Simulation summary

With GGA-PBE, we obtain for tetragonal GeO8SnTa2 (space group I-4) (remark: doubtful: the cell and its end members may not have kept one structure) an energy of mixing from Sn3GeO8 and Ta3GeO8 in the I-42m structure of -68.31 meV/atom.